Ge2TeS2 (Cc) was studied in r2SCAN + SOC, where its undoped conductivity over relaxation time (900 K) equals 0.0020 ×10¹⁸ per Ω m s.